Formula, Symmetry, System, Theory, Remark, ΔE_sub [eV]
CdAs2, I4122, "Pd substituting for As, 1 in 16", DFT-HSE06, doubtful: it includes the strain energy of another functional's geometry, 1.42
zirconium telluride Zr₅Te₆, "P3̄m1, #164", "Zr-site Mg (site 1 of 4), 1 of 15 replaced", DFT-PBEsol, -, 1.94
Ti₂IrRhCo₂Al₂, "P4̄m2, #115", "Co-site Cu (site 1 of 2), 1 of 8 replaced", BEEF-vdW, doubtful: it includes the strain energy of another functional's geometry, 0.60
barium bismuth selenide Ba₄BiSe₂, "I4₁/amd, #141", "Ba-site La, 1 of 16 replaced", PET-OMAD-S (machine-learned potential), -, 0.94
WMoS₂Se₂, "Pmm2, #25", "S-site I (next to 1 Mo and 2 W), 1 of 8 replaced", DFT-r2SCAN, doubtful: it includes the strain energy of another functional's geometry, 2.32
BaSrCa₂Pt intermetallic, "P2/m, #10", "Ca-site Zr, 1 of 12 replaced", DFT-PBEsol, -, 1.25
barium strontium tin antimonide Ba₂SrSn₂Sb₄, "C2/m, #12", "Sb-site Ge (7-fold site), 1 of 16 replaced", DFT-HSE06, -, 0.35
RbCaH3, Pm-3m, "Sr substituting for Ca, 1 in 8", PET-OMat-S (machine-learned potential), -, 0.31